First-principles data

HSE06@PBE run on Hf2SnSO5, sheet (remark: doubtful) finished: ionisation energy = 6.32 eV